DFT results

Within r2SCAN meta-GGA, LuScSi2O7 (C2) is found to have a m_h* (harmonic average over directions) of 3.104 m0.

silica (SiO2) (P6_222) (biaxial ε_∥ = +1%, (11-20) plane) was studied in PBE+D3(BJ), where its effective mass of electrons equals 0.53 m0. As measured, SiO2 (amorphous) has an electron mass of 0.5 m_e (film, tunnelling effective mass, thermally grown thin oxide, Fowler-Nordheim tunnelling).

Within DFT (PBEsol), a sheet of Bi2Ga2SeS3Te2 is found to have a calculated direct band gap of 0.370 eV.

Within AM05, chromium nitride (CrN) (P6_3/mmc) is found to have a density of states within about 0.2 eV of the Fermi energy of 0.705 states/eV per atom and a mean Fermi velocity ⟨v_F⟩ of 3.687 10⁵ m/s.

Within DFT (PBEsol), Sc2Au2O3Se3 (C2) (ε = +1% along [100], all other strain components zero) is found to have a total energy per atom referenced to zero strain of 0.998 meV per atom and a uniaxial stress (+ tensile, − compressive) of 2.023 GPa.

Within MACE-MPA-0 (machine-learned potential), Fe2PdNi9 (Cmmm) is found to have a minimum optical phonon frequency ω_min at the Γ point (imaginary modes negative) of 101.8 cm^-1.

ScCr2 (P6_3/mmc) was studied in DFT (PBEsol), where its E_f equals 0.15 eV atom⁻¹.

Cd4HfSnO8 (P2/m) was studied in PBE0@PBE, where its calculated band gap equals 3.10 eV.

Cd2SSe (P3m1) was studied in PET-OMat-S (machine-learned potential), where its bulk modulus equals 49 GPa.

Within EAM (force field), CoPdNi2 (C2/m) (ε = +2% along [100], all other strain components zero) is found to have a total energy per atom referenced to zero strain of 3.772 meV per atom and a uniaxial stress (+ tensile, − compressive) of 4.817 GPa.

Within DFT (PBE), a sheet of AlIn4GaSe6 (remark: doubtful) is found to have a CBM depth below vacuum of 4.34 eV.

BaNi2As2 (C2/m) (biaxial ε_∥ = +1.6%, (001) plane) was studied in PET-OMat-S (machine-learned potential), where its volume per atom equals 20.7 Å³ per atom.

Within DFT (PBE), WMo7N8 (P-6m2) (biaxial ε_∥ = -0.8%, (0001) plane) is found to have a volume per atom of 10.0 Å³ per atom.

PZT 50/50 (Pb2ZrTiO6) (R3m) was studied in AM05 (remark: doubtful: it includes the strain energy of another functional's geometry), where its E_f equals -2.53 eV atom⁻¹.

MgSbF5 (P2_1/c) (biaxial ε_∥ = -0.8%, (010) plane) was studied in HSE06@PBE, where its calculated band gap equals 5.49 eV.

Within DFT (PBE), WMoZn12 (R-3m) (biaxial ε_∥ = -4.5%, (0001) plane) is found to have a volume per atom of 15.2 Å³ per atom.